DFT results

Ba2Sr2Cu in P4/mmm, neutral Sr interstitial, 30-atom cell by r2SCAN+SOC (remark: doubtful: the cell, or its vacuum, may be too small for this result) → density of states within about 0.4 eV of the Fermi level 1.207 states/eV per atom
CaPdRuGe2 in I-4m2, Pt substituting for Pd, 1 in 5 by PET-OMAD-S (machine-learned potential) → substitution energy -0.2 eV